a search for surface states (r2SCAN+U) predicts that NaCuO2 (C2/m) has a calculated energy range of the band gap covered by surface states of 0.00 eV, a calculated band gap narrowing due to occupied surface states of 0.00 eV and a calculated energy depth to which empty surface states extend into the bandgap of 0.00 eV.